First-principles data

At the rev-vdW-DF2 level, AlCpCl2 adsorbed on Al/Ir-terminated IrAl(110) shows a shortest Al–Ir bond length between adsorbate and surface of 2.45 Å, a shortest Al(adsorbate)–Al(surface) bond length of 2.69 Å, a shortest C–Ir bond length between adsorbate and surface of 2.21 Å, a shortest C–Al bond length between adsorbate and surface of 2.33 Å, a shortest Cl–Ir bond length between adsorbate and surface of 2.56 Å and a largest C-C bond length inside the adsorbate of 1.53 Å.